Computed values

| formula | case | theory | remark | result |
|---|---|---|---|---|
| BaO:Mg (rock salt, 1 Mg_Ba in 16 f.u.) | stress-free, space group R3m | LDA | not checked against measurements | calculated energy gap 2.01 eV |
| AlN in the flat-layer P6_3/mmc-type hexagonal structure (planarity imposed), with In on 12.5% and La on 12.5% of cation sites | stress-free, one quasi-random Al36In6La6N48 cell | HSE06 on r2SCAN+rVV10 geometries | this method missed its lab check | calculated energy gap (counting any defect levels) 2.61 eV |